At the rev-vdW-DF2 level, CH3CH(CH2)OH* → CH3C(CH2)OH* + H* on Rh(111) (remark: this method missed its lab check) shows an activation barrier from the adsorbed reactant of 0.55 eV.
At the rev-vdW-DF2 level, the Ru(0001) surface reaction C4(star, ad) → CCC(ad) + C(ad) (star-C4: three bare carbon atoms around a fourth) (remark: this method missed its lab check) shows an activation barrier from the adsorbed reactant of 0.69 eV.
At the rev-vdW-DF2 level, the elementary step SiIN(C(CH3)(NCH3))(CH3)* → SiI* + Me-amd* over Ni-terminated δ-Ni2Si(100) in the b < a < c setting (Me-amd: N,N'-dimethylacetamidinate) (remark: this method missed its lab check; an adsorbate has partly split) shows an activation barrier from the adsorbed reactant of 0.73 eV.
At the RPBE//rev-vdW-DF2 level, the reaction SiHBr* → SiH* + Br* on Si-terminated ZrSi2(021) (axes c < a < b) shows an activation barrier from the adsorbed reactant of 0.43 eV.
At the optB88-vdW//rev-vdW-DF2 level, the reaction SiCl3N(C(CH3)(NCH(CH3)2))(CH(CH3)2)* → SiCl2N(C(CH3)(NCH(CH3)2))(CH(CH3)2)* + Cl* on Si-terminated NiSi2(111) (remark: the same calculation in rev-vdW-DF2 missed its lab check; a lower, chelated state may have been missed; the saddle is mainly another motion than the bond's breaking) shows an activation barrier from the adsorbed reactant of 0.73 eV.
According to optB88-vdW//rev-vdW-DF2, SiOH* → OH* + Si* on Mo(111) (remark: the same calculation in rev-vdW-DF2 missed its lab check) has an activation barrier from the adsorbed reactant of 0.24 eV.
At the rev-vdW-DF2 level, the reaction Ti(N(CH3)2)2CpN* → Ti(N(CH3)2)2(Cp)* + N* on N/Ti-terminated TiN(100) (remark: this method missed its lab check; a much lower path may exist; DFT didn't follow the whole path) shows an activation barrier from the adsorbed reactant of 2.31 eV.
At the RPBE//rev-vdW-DF2 level, the reaction MoI4* → MoI3* + I* on Mo/Si-terminated tetragonal MoSi2(110) (remark: the saddle has no imaginary mode on a rigid slab) shows an activation barrier from the adsorbed reactant of 0.50 eV and an energy of the transition state relative to the gas-phase reactant of -3.32 eV.
According to r2SCAN+rVV10//rev-vdW-DF2, the surface reaction SiFI2* → SiI2* + F* on the Si-terminated PtSi(011) surface (axes b < a < c) (remark: the same calculation in rev-vdW-DF2 missed its lab check) has an activation barrier from the adsorbed reactant of 0.72 eV.
At the optB88-vdW//rev-vdW-DF2 level, the fragmentation Ta(CH3)3(a) → Ta(CH3)2(a) + CH3(a) on (10-11)-oriented ε-TaN with nitrogen termination (remark: the same calculation in rev-vdW-DF2 missed its lab check) shows an activation barrier from the adsorbed reactant of 0.25 eV.
According to rev-vdW-DF2, CHC(C)O(a) → CCO(a) + CH(a) on the iridium (211) surface (remark: this method missed its lab check) has an activation barrier from the adsorbed reactant of 0.92 eV.
According to optB88-vdW//rev-vdW-DF2, the reaction Al(iPr-amd)(C2H5)* → Al(iPr-amd)* + C2H5* on Al/Co-terminated CoAl(110) (iPr-amd: N,N'-diisopropylacetamidinate) (remark: the same calculation in rev-vdW-DF2 missed its lab check) has an activation barrier from the adsorbed reactant of 0.24 eV.
At the optB88-vdW//rev-vdW-DF2 level, Cl atom transfer from adsorbed SiClI to the Si-terminated NbSi2(10-12) surface, leaving SiI* (remark: the same calculation in rev-vdW-DF2 missed its lab check) shows an activation barrier from the adsorbed reactant of 0.36 eV.
At the optB88-vdW//rev-vdW-DF2 level, CH3O(a) → CH3(a) + O(a) on RhAl(110)-Al/Rh (remark: the same calculation in rev-vdW-DF2 missed its lab check) shows an activation barrier from the adsorbed reactant of 1.32 eV.
According to RPBE//rev-vdW-DF2, the elementary step Rh(CH2CHCH2)2* → Rh(CH2CHCH2)(CH2CHCH)* + H* on the Si-terminated (011) surface of MnP-type RhSi (axes b < a < c) has an activation barrier from the adsorbed reactant of 0.90 eV.
According to optB88-vdW//rev-vdW-DF2, cyclo[CH2CH2CH2CH2CH]* → cyclo[CH2CH2CH2CHCH]* + H* on Ni/Si-terminated NiSi(111) (remark: the same calculation in rev-vdW-DF2 missed its lab check) has an activation barrier from the adsorbed reactant of 1.32 eV.